DFT results

orthorhombic MoWCr$_2$C$_4$ (Pmm2, No. 25), substitutional Ni on the Cr site (site 2 of 2), 1/8 substitution
functional: r2SCAN
substitution energy E$_{sub}$: 2.24 eV

A15 Mo3Si (Pm-3n), Gd substituting for Mo, 1 in 24
functional: PBEsol
remark: doubtful
substitution energy E$_{sub}$: 1.64 eV

LaMn4Al8 (C2/m), Pb substituting for Al (10-fold site), 1 in 16
functional: PET-OMat-S (machine-learned potential)
remark: not the ground state
substitution energy E$_{sub}$: 1.70 eV

Ti2Ag (I4/mmm), W substituting for Ag, 1 in 9
functional: PBEsol
substitution energy E$_{sub}$: 0.92 eV

YbAu2 (I4/mmm), Hf substituting for Yb, 1 in 9
functional: PBEsol
substitution energy E$_{sub}$: 0.27 eV

PtSi2 (Fm-3m), Zn substituting for Pt, 1 in 16
functional: OFR2
remark: doubtful: it includes the strain energy of another functional's geometry
substitution energy E$_{sub}$: 3.41 eV

ε-InSe (P$\bar{6}$m2, No. 187), substitutional Pd on the Se site (site 1 of 2), 1/16 substitution
functional: r²SCAN+rVV10
substitution energy E$_{sub}$: 1.75 eV

MoSi2-type Ti2Pd (I4/mmm), Sr substituting for Ti, 1 in 18
functional: HSE06
substitution energy E$_{sub}$: 3.56 eV